DFT results

With PBEsol+DMFT, we obtain for IrRh3 in Pm-3m a max. long-lived d moment (PM state) of 0.110 μB, a highest instantaneous on-site magnetic moment of the d electrons of 1.310 μB and an effective mass enhancement of 1.153.

Calculations on Ti2ZnBr4 in C2/m, monoclinic (in the unit cell of Ti2HgBr4) with PBEsol+DMFT yield a max. long-lived d moment (PM state) of 0.253 μB and a highest instantaneous on-site magnetic moment of the d electrons of 1.608 μB.

Calculations on Sc2NbAs3 in I4/mmm with PBEsol+DMFT yield a max. long-lived d moment (PM state) of 0.354 μB, a highest instantaneous on-site magnetic moment of the d electrons of 1.798 μB and an effective mass enhancement of 1.185.

With PBEsol+DMFT, we obtain for WCrSi3C5 in P3m1 (on the lattice of WTiSi3C5) a max. long-lived d moment (PM state) of 1.479 μB and a highest instantaneous on-site magnetic moment of the d electrons of 2.324 μB.